With r²SCAN, we obtain for 9R perovskite barium metasilicate an avg. Bader vol. (Ba) of 20.3 Å³, an avg. Bader vol. (Si) of 2.7 Å³ and an avg. Bader vol. (O) of 12.1 Å³.